[HSE06] Ba2InTaO6 (Fm-3m): ΔHf = -2.8 eV per atom
[r2SCAN] CoMn₂ (Imma, no. 74): ΔHf = -0.1 eV per atom
[r2SCAN] Fe₂P₂Rb (I4/mmm, no. 139): magnetic moment = 0.0 Bohr magnetons per atom
[r2SCAN+rVV10] Hf₃O₈Si (P4̄3m, no. 215): mass density = 9.26 g/cm3, formation energy with respect to competing phases = 59 meV atom⁻¹, atomization energy per atom = 7.60 eV per atom
[r2SCAN+rVV10] Cd₃SSe₂ (Cc, no. 9): ΔHf = -0.7 eV per atom
[r2SCAN] Ba₄O₆Zr (R3̄c, no. 167): ΔHf = -3.1 eV per atom
[RPBE] BiHg₂La (P4/mmm, no. 123), (001) facet (remark: relaxed again to a volume 9% larger than its try's): ΔE_ads(OH) at the RPBE level = -0.73 eV
[the study of doping limits (r2SCAN+rVV10, against HSE06's band edges)] LiSrP (P63/mmc): n-type pinning energy below the CBM = 0.02 eV, p-type pinning level E_pin − E_VBM = -0.47 eV, lower of the n-type and p-type doping limits = -0.47 eV
[r2SCAN+rVV10] BiS₄Sc₆ (P6₃/mmc, no. 194): ΔHf = -1.7 eV per atom
[r2SCAN] Bi12FeTa3O28 (P1): atomic volume = 15 A^3/atom
[r2SCAN] BaHfO₆SnSr (F4̄3m, no. 216), (110) facet: surface energy γ = 1.5 J m⁻²
[r2SCAN+rVV10] CuCd2GaTe4 (Pmn21): atomic volume = 31 A^3/atom
[r2SCAN+rVV10] ordered InSb₀.₅P₀.₅ (I4̄2d, no. 122): atomic volume = 30 A^3/atom
[r2SCAN+rVV10] NbSSe (Pnnm, no. 58), (010) facet: surface energy γ = 0.2 J m⁻²
[r2SCAN] Au₈Ta (Immm, no. 71), ISPIN = 1: mass density = 18.49 g/cm3, atomization energy per atom = 3.90 eV per atom, N(EF) = 0.417 per eV per atom
[r2SCAN] Cu₂HgSSe₃Si (Cm, no. 8): atomic volume = 22 A^3/atom
[r2SCAN] Cd₂CuGaS₄ (Cm, no. 8), (010) facet: surface energy γ = 0.3 J m⁻²
[r2SCAN+rVV10] Br₈La₆Sb (R3̄, no. 148), (0001) facet: surface energy γ = 0.1 J m⁻²
[r2SCAN+rVV10] TiNi3Al2 (P-3m1): crystal elongation from the Wulff construction = 1, flatness of the Wulff construction = 1.02, mean surface energy of the equilibrium morphology = 2.14 J m⁻², formation energy at a particle size of 5 nm = -0.420 eV per atom
[r2SCAN+rVV10] BBaS₃ (P1, no. 1): bulk modulus B0 = 31 GPa
[r2SCAN] pentaniobium trisilicide (Nb₅Si₃) (I4/mcm, no. 140), (213) facet: surface energy γ = 2.4 J m⁻²
[r2SCAN, harmonic] Sc2RuSi2 (C2/m): lowest Γ-point optical phonon frequency (r2SCAN, negative if imaginary) = 122 cm^-1, ω_max(Γ) (r2SCAN, no LO-TO splitting) = 421 cm^-1, min. cell-doubling phonon freq. (r2SCAN, imaginary as negative) = 60 cm^-1, wavenumber of the largest imaginary mode at the r²SCAN level (written as negative, 0 if absent) = 0 cm^-1, highest phonon frequency calculated with r2SCAN = 439 cm^-1, average phonon frequency (r2SCAN) = 240 cm^-1
[r2SCAN+rVV10] Hg₃Te₄Tl₂ (C2/c, no. 15), neutral Hg vacancy: M_tot(with vacancy) − M_tot(pristine) = 0.00 μ_B
[r2SCAN+rVV10] kesterite Cu₂GeTe₄Zn: surface energy of the most stable facet and termination = 0.41 J m⁻²
[r2SCAN+rVV10] ordered Cd₀.₂Zn₀.₈Se (I4̄, no. 82): mass density = 5.43 g/cm3, formation energy with respect to competing phases = 4 meV atom⁻¹, atomization energy per atom = 2.95 eV per atom
[r2SCAN] BaP₂Zn₂ (P3̄m1, no. 164): mass density = 4.96 g/cm3, atomization energy per atom = 3.15 eV per atom
[r2SCANh] Ag₈Cd₄FeS₄Se₁₂Sn₃ (Cm, no. 8): theoretical E_gap = 0.0 eV
[r2SCAN] NiRhSn₄ (I422, no. 97), (112) facet, ISPIN = 1: workfunction = 4.4 eV
[BEEF-vdW, on RPBE's structures] Cu₃Sc (I4/mmm, no. 139), (112) facet: BEEF-vdW sulfur adsorption energy E_ads = -2.64 eV
[r2SCAN+rVV10] ClF₂In (P4₂/mnm, no. 136): atomic volume = 17 A^3/atom
[PBEsol] CSi₃Ti₅ (P6₃/mcm, no. 193), (101̄2) facet: workfunction = 4.1 eV
[r2SCAN] Ge₃LaV (P6₃/mmc, no. 194): ΔHf = -0.6 eV per atom